Computed values

Crystal & Symmetry & System & Method & Remark & Result \\
\hline
amorphous Si3N4 with 4.3 NH2 and 4.3 NH per nm² & - & reaction [CH3O3S]* + MoO2Cl2 → Cl* + [CH3O3S]MoO2Cl at a full inhibitor layer of methanesulfonic acid (bound by MeSO3H + NH2* → CH3SO3* + NH3; 3.4 per nm²), less one molecule per cell,, 1.16 nm² cell, gas at 10 Pa & transition-state theory on optB88-vdW//r²SCAN+rVV10 & not checked against measurements; its edge-sharing tetrahedra may be unusually reactive; one patch of a glass that a learned potential made; the slab has a lower form; with estimated vibrations & log10(net TOF / s⁻¹) at 250 °C, without competing reactions -13.3; log10(net TOF / s⁻¹) at 400 °C, without competing reactions -10.6; log10(net TOF / s⁻¹) at 550 °C, without competing reactions -8.8 \\
SrSnO$_3$ with the ilmenite structure & - & zero applied stress & PBEsol & not checked against measurements; the ilmenite-type cell's phonons weren't tested & energy above the perovskite phase 213.6 meV per formula unit \\
Σ19 (532)[-111] symmetric tilt grain boundary in fcc Ir & - & - & LAK + Landauer transport & the same calculation in r2SCAN missed its lab check & ASR (area-specific resistance) 0.681 fΩ m²; mean electron reflection probability 57.2 %; G/A (Landauer) 0.8410 ×10¹⁵ S/m² \\
EtSH adsorbed on Si(111), with one Cl on each top Si atom & - & molecular adsorption, coverage 0.87 nm⁻² & HSE06-D3//r²SCAN+rVV10 & not checked against measurements & E$_{ads}$ (negative for stable adsorption) -0.29 eV \\
quartz (SiO$_2$) & P3$_2$21, #154 & C–Mg defect pair (CSi–MgSi), q = -2 & r²SCAN & such values missed their lab check & initial-state O 1s core-level binding energy shift relative to the pristine crystal for an atom 0.7 Å from the defect center -3.07 eV; initial-state O 1s core-level binding energy shift relative to the pristine crystal for an atom 2.1 Å from the defect center -1.61 eV; initial-state O 1s core-level binding energy shift relative to the pristine crystal for an atom 2.4 Å from the defect center -3.99 eV; initial-state O 1s core-level binding energy shift relative to the pristine crystal for an atom 2.5 Å from the defect center -1.55 eV; initial-state O 1s core-level binding energy shift relative to the pristine crystal for an atom 2.7 Å from the defect center -1.44 eV; initial-state O 1s core-level binding energy shift relative to the pristine crystal for an atom 2.9 Å from the defect center -3.99 eV \\
CH$_3$CCH(ads) on Ru(0001) & - & - & optB88-vdW//rev-vdW-DF2 & the same calculation in rev-vdW-DF2 missed its lab check on binding energies & adsorption Gibbs free energy ΔG$_{ads}$(T, p) at T = 200 °C and p = 10 Pa, harmonic approximation -1.66 eV; adsorption Gibbs free energy ΔG$_{ads}$(T, p) at T = 300 °C and p = 10 Pa, harmonic approximation -1.40 eV; adsorption Gibbs free energy ΔG$_{ads}$(T, p) at T = 400 °C and p = 10 Pa, harmonic approximation -1.14 eV \\
HBr adsorbed at the a-HfO$_2$ surface with an F density of 6.7 per nm² & - & coverage 0.84 per nm², reacted: split into Br (on Hf) and H (on O), 1 Br-H bond opened & ωB97M-V//r²SCAN+rVV10 & not checked against measurements; one small patch, and a learned potential made the glass; the surface is metastable, as it has a lower form; other products may be lower & energy change on reactive adsorption of the gas-phase molecule (negative if exothermic) -1.49 eV \\
O interstitial near the amorphous HfO$_2$/amorphous In$_3$GaZn$_2$O$_8$ interface & - & 1.0 Å into the amorphous HfO2 from interface 1, bonded to 1 In + 2 O at charge +2, bonded to 1 Hf + 1 In + 1 Zn at charge -2 & HSE06 & one site in one model; one charge is only metastable; the glass itself may hold the carrier; this method missed its lab check; includes rebonding & ΔQ between the relaxed geometries of charge states +2 and +1 14.7 amu^½ Å \\
Sm-doped polar orthorhombic HfO$_2$ (Pca2₁) with Sm on 18.8% of cation sites and charge-compensating vacancies on 4.69% of O sites & - & σ = 0, Hf$_{26}$Sm$_6$O$_{61}$ SQS (one configuration), monodomain, direction 1 = longest axis, direction 3 = +P defined from the fluorite structure & r²SCAN+rVV10 & not checked against measurements; the polar phase is strongly distorted & piezoelectric coefficient e$_{33}$ -0.70 C/m²; piezoelectric coefficient e$_{31}$ -0.45 C/m²; piezoelectric coefficient e$_{32}$ -0.53 C/m²; piezoelectric coefficient e$_{15}$ 0.16 C/m²; piezoelectric coefficient e$_{24}$ 0.53 C/m² \\
bare a-InGaZnO$_4$ surface & - & surface Zn atom (bonded to 3 O, and to N of the adsorbate; 1.6 Å below the adsorbate-free surface's top heavy atom) beside reacted trisilylamine (split into H8NSi3 (on O and Zn) and H (on Ga)), coverage = 0.86/nm2 & HSE06 ΔSCF on r²SCAN+rVV10 geometries & its lab check passed, but had no case like this; one small patch, and a learned potential made the glass; other products may be lower & Zn 2p3/2 relative binding energy (substrate line set to zero) 0.29 eV \\
electron-attachment-induced cleavage of vapor-phase HfF$_4$(C$_2$H$_4$) into neutral HfF$_3$(C$_2$H$_4$) and the atomic fluorine anion & - & - & r²SCAN-D4//ωB97X-D3(BJ) & not checked against measurements & thermochemical threshold at 0 K 2.67 eV \\
ordered Hf$_{0.5}$Zr$_{0.5}$O$_2$ & Pc, #7 & C–H defect pair (C$_\text{O}$–H$_\text{i}$), polar orthorhombic phase, Hf and Zr in alternate (001) planes, charge +1, on the O site with 2 Zr at 2.04 to 2.16 Å and 1 Hf at 2.13 Å, atom: O with 1 C at 1.55 Å, 2 Zr at 2.16 to 2.27 Å and 1 Hf at 2.34 Å, 1.5 Å from the defect & r²SCAN ΔSCF & such values missed their lab check & ΔE$_B$(O 1s) relative to the same site in the perfect lattice 1.70 eV; O 1s core-level shift with respect to the site-averaged pristine bulk value 1.48 eV; O 1s initial-state CLS vs. the equivalent site in defect-free bulk 1.74 eV; screening contribution to the O 1s binding-energy shift with respect to the corresponding site in the pristine crystal -0.04 eV \\